DFT results

| compound | space group | theory | G-modulus [GPa] | elastic modulus [GPa] |
|---|---|---|---|---|
| PdTeI | P42/mmc | r2SCAN+rVV10 | 18 | 45 |